{"formula": "LuNbO4 (lutetium orthoniobate)", "sg": "P2_1, #4", "xc": "MACE-MPA-0 (machine-learned potential)", "V/N [Å³/atom]": 12.0}
{"formula": "ordered In0.2Ga0.4Al0.4As", "sg": "R3m, #160", "case": "(11-20) face, film 6.1 angstroms in thickness", "xc": "DFT-PBEsol", "mean distance to the closest neighbouring atom [Å]": 2.464, "film thickness (nucleus to nucleus) [Å]": 4.880, "shortest nearest-neighbor distance [Å]": 2.428}
{"formula": "ordered Mg0.5Cd0.5S0.5Se0.5", "sg": "P3m1, #156", "case": "(11-20) face, film 8.3 angstroms in thickness", "xc": "DFT-r2SCAN", "E_vac − E_VBM [eV]": 6.53}
{"formula": "ordered Si0.5Ge0.5", "sg": "I-4m2, #119", "case": "neutral V_Si (next to 2 Ge and 2 Si), 30-atom host supercell, Si-rich regime", "xc": "DFT-PBE", "remark": "doubtful: it includes the strain energy of another functional's geometry", "ΔE_f [eV]": 2.82}
{"formula": "ZrMoTe4", "sg": "P-6m2, #187", "xc": "DFT (LDA)", "mean density of states in a window of roughly ±0.4 eV centred on E_F [states/eV per atom]": 0.455}
{"formula": "LuScGaAlO6", "sg": "R3", "xc": "DFT-PBE", "remark": "doubtful: the cell and its end members may not have kept one structure", "excess enthalpy over a mechanical mixture of R3 Lu2GaAlO6 and R3 Sc2GaAlO6 [meV atom⁻¹]": 2.907}
{"formula": "simple cubic germanium", "case": "Si_Ge, site fraction 1/32", "xc": "DFT-PBEsol", "mean density of states in a window of roughly ±0.4 eV centred on E_F [states/eV per atom]": 0.463}
{"formula": "ordered YIn0.5Al0.5O3", "sg": "R3, #146", "xc": "DFT-PBEsol", "electron effective mass [m_e]": 0.43}
{"formula": "InAgTe2", "sg": "P-42_1m, #113", "case": "(100) face, film 3.7 angstroms in thickness", "xc": "r2SCAN+D3(BJ)", "remark": "doubtful: it includes the strain energy of another functional's geometry", "surface energy [J m⁻²]": 0.39}
{"formula": "BaSr2Zr2Nb2O12", "sg": "R3m, #160", "xc": "DFT-PBEsol", "electron effective mass [m_e]": 0.53}
{"formula": "Ti2TaNi2Al11", "sg": "P4mm", "case": "neutral Ti-on-Ni antisite (next to 12 Al), 32-atom cell", "xc": "DFT-PBEsol", "mean density of states in a window of roughly ±0.4 eV centred on E_F [states/eV per atom]": 0.490}
{"formula": "half-Heusler DyPtBi", "xc": "DFT-r2SCAN", "V/N [Å³/atom]": 25.2}